Q: What does r2SCAN+U give for the sodium silver copper oxide NaAgCu2O4 (space group C2/m)?
A: The bulk modulus is 66 GPa.